At the r2SCAN level, a V2Zn4O9(11-2) slab in P21 shows a surface energy of 0.81 J/m².
At the r2SCAN level, a MoNbTi(110) slab in I4mm shows a surface energy of 2.20 J/m².
At the r2SCAN level, the (100) surface of ThPtSn in F-43m shows a surface energy of 1.27 J/m².
At the r²SCAN+rVV10 level, a TiTl4O4(103) slab in I-4 shows a surface energy of 0.41 J/m².